First-principles data

According to r2SCAN meta-GGA, dissakisite CaLaMgAl₂Si₃O₁₂(OH) (absolute temperature 300 K) has a lattice thermal conductivity within one 100 nm grain (a) of 2.4 W/(m K), a lattice thermal conductivity within one 100 nm grain (b) of 3.3 W/(m K) and a lattice thermal conductivity within one 100 nm grain (c) of 2.1 W/(m K).
At the r²SCAN+U level, Li2FeBr4 in Cmmm shows a volume of 23.4 Å³ per atom.
At the r2SCAN meta-GGA level, MgHfO₃ in No. 161 shows a percent change of axes for 1 percent of volume (a) of 0.30 and a percent change of axes for 1 percent of volume (c) of 0.40.
At the r²SCAN + SOC level, electrons in BaPb in Cmcm (remark: The undoped crystal's own electrons and holes change the coefficient by 10 μV/K or more up to 10²¹ per cm³ at 300 K, up to 10²¹ at 600 K and up to 10²¹ at 900 K, and the second set's often at heavier doping and lower temperature too. Those values hang on the overlap, and on giving electrons and holes the same relaxation time. r2SCAN can close a real gap. HSE06 gives these bands no gap) shows a Seebeck coefficient at 300 K (doping 1e+18 per cm³) of -8 μV/K, a Seebeck coefficient at 300 K (doping 1e+19 per cm³) of -8 μV/K, a Seebeck coefficient at 300 K (doping 1e+20 per cm³) of -7 μV/K and a Seebeck coefficient at 300 K (doping 1e+21 per cm³) of -11 μV/K.
At the r2SCAN meta-GGA level, Ca₂Cu₃O₅ in No. 65 (absolute temperature 300 K) shows a lattice thermal conductivity (a) of 8.5 W/(m K), a lattice thermal conductivity (b) of 6.3 W/(m K) and a lattice thermal conductivity (c) of 5.0 W/(m K).
At the r²SCAN + SOC level, mobile electrons in Ba₂MgAsP in No. 36 shows a Seebeck coefficient at 600 K (doping 1e+18 per cm³) of -511 μV/K, a Seebeck coefficient at 600 K (doping 1e+19 per cm³) of -316 μV/K, a Seebeck coefficient at 600 K (doping 1e+20 per cm³) of -144 μV/K and a Seebeck coefficient at 600 K (doping 1e+21 per cm³) of -70 μV/K.
According to r²SCAN + SOC, free holes in Ca₂(BO₃)Cl in No. 14 (remark: The holes are so heavy that they may hop rather than move in bands, which the calculation assumes) has a highest power factor over relaxation time (300 K) of 8.9 ×10¹⁰ W/(m K² s), a highest power factor over relaxation time (600 K) of 12 ×10¹⁰ W/(m K² s) and a highest power factor over relaxation time (900 K) of 11 ×10¹⁰ W/(m K² s).
At the HSE06 + SOC level, mobile electrons in CuScSb₂S₅ in No. 36 shows a Seebeck coefficient at 600 K (doping 1e+18 per cm³) of -482 μV/K, a Seebeck coefficient at 600 K (doping 1e+19 per cm³) of -288 μV/K, a Seebeck coefficient at 600 K (doping 1e+20 per cm³) of -130 μV/K and a Seebeck coefficient at 600 K (doping 1e+21 per cm³) of -61 μV/K.